Simulation summary

Formula & Symmetry & Case & Method & Remark & Result \\
\hline
wurtzite ZnO & P63mc & Au on Zn's site, in its lowest form at each charge & HSE06 & not checked against measurements & relaxation volume in charge state -1 with the Fermi level at the valence band maximum 9.2 Å3; relaxation volume ΔV$_{rel}$ of the -1 charge state, Fermi energy at the conduction band edge 6.6 Å3; biaxial strain coefficient of the formation energy ((001) plane, tensile strain positive) in charge state -1, Fermi energy at the valence-band maximum -98 meV/%; lowest slope of formation energy vs. tensile strain among defect orientations, uniaxial stress along [100], charge -1, Fermi level at the valence band maximum -36 meV/%; upper limit over orientations of the formation energy vs. tensile strain slope, uniaxial stress along [100], charge -1, Fermi energy at the valence band edge -23 meV/% \\
α-quartz SiO2 & P3221 & Ga on Si's site next to interstitial H, in its lowest form at each charge & HSE06 & the pair may not be bound; not checked against measurements & relaxation volume in charge state -2 with the Fermi level at the valence band maximum 22.4 Å3; relaxation volume ΔV$_{rel}$ of the -2 charge state, Fermi energy at the conduction band edge -11.3 Å3; biaxial strain coefficient of the formation energy ((001) plane, tensile strain positive) in charge state -2, Fermi energy at the valence-band maximum -101 meV/%; lowest slope of formation energy vs. tensile strain among defect orientations, uniaxial stress along [100], charge -2, Fermi level at the valence band maximum -62 meV/%; upper limit over orientations of the formation energy vs. tensile strain slope, uniaxial stress along [100], charge -2, Fermi energy at the valence band edge -42 meV/% \\
sapphire (alumina) & - & Si replacing Al complexed with Hf replacing Al, in its lowest form at each charge & DD-r2SCAN & not checked against measurements & V$_{rel}$ (q = 0) 16.5 Å3; dE_f/dε for biaxial strain in the (001) plane, tension positive, q = 0 -504 meV/%; strain derivative of the defect formation energy under uniaxial tension along [100], charge state 0 -178 meV/% \\
4H-silicon carbide & - & Mg replacing Si complexed with B replacing Si, in its lowest form at each charge & DD-r2SCAN & not checked against measurements & relaxation volume in charge state -2 with the Fermi level at the valence band maximum 1.6 Å3; relaxation volume ΔV$_{rel}$ of the -2 charge state, Fermi energy at the conduction band edge 0.6 Å3; biaxial strain coefficient of the formation energy ((001) plane, tensile strain positive) in charge state -2, Fermi energy at the valence-band maximum 30 meV/%; lowest slope of formation energy vs. tensile strain among defect orientations, uniaxial stress along [100], charge -2, Fermi level at the valence band maximum -4 meV/%; upper limit over orientations of the formation energy vs. tensile strain slope, uniaxial stress along [100], charge -2, Fermi energy at the valence band edge 20 meV/% \\